{"compound": "monoclinic Y4Ni10Ga21", "space_group": "C2/m", "method": "DFT (r2SCAN)", "occupation n_4d per Y atom": 2.4, "band center ε_4d − EF of occupied Y states [eV]": -2.94, "occupation n_3d per Ni atom": 8.9, "band center ε_3d − EF of occupied Ni states [eV]": -2.16, "occupation n_4s per Ga atom": 1.1, "band center ε_4s − EF of occupied Ga states [eV]": -6.75}
{"compound": "La6BiSe5", "space_group": "C2/m", "method": "r2SCAN+rVV10", "remark": "metallic, and in good metals electrons carry most of the heat", "Pugh ratio (K/G)": 1.98, "compressional wave velocity [km/s]": 4.18, "vt [km/s]": 2.30, "average speed of sound [km/s]": 2.56, "T_Debye [K]": 247, "minimal lattice thermal conductivity (k_min) [W/m-K]": 0.51}
{"compound": "orthorhombic Ni2Ir", "space_group": "Cmcm", "method": "DFT (r2SCAN)", "Ni 3d partial density of states at the Fermi level per eV per Ni atom": 1.28, "Ir 5d partial density of states at the Fermi level per eV per Ir atom": 1.09}
{"compound": "orthorhombic Th2Ta2O9", "space_group": "C222_1", "method": "DFT (r2SCAN)", "Ta–O nearest-neighbor distance [Å]": 1.91, "Th–O nearest-neighbor distance [Å]": 2.22}
{"compound": "V12WSi3", "space_group": "Pmmm", "method": "DFT (r2SCAN)", "NN V–V separation [Å]": 2.28, "V–Si nearest-neighbor distance [Å]": 2.60, "V–W nearest-neighbor distance [Å]": 2.64}
{"compound": "hexagonal YPtP", "space_group": "P6_3/mmc", "method": "DFT (r2SCAN)", "Fermi-level density of states g(EF) in the presence of SOC [per eV per atom]": 0.32, "E_coh (SOC) [eV atom⁻¹]": 5.71}
{"compound": "tetragonal Pt6AgSn", "space_group": "P4/mmm", "method": "DFT (r2SCAN)", "N(EF) [per eV per atom]": 1.03}
{"compound": "orthorhombic ZrRhPdAu", "space_group": "Pmmm", "method": "DFT (r2SCAN)", "N(EF) [per eV per atom]": 0.14}